SnSi5 [Imm2, No. 44] | GGA-PBEsol | bulk modulus 82 GPa
BaCaSi4 [P-3m1] | GGA-PBE | bulk modulus 55 GPa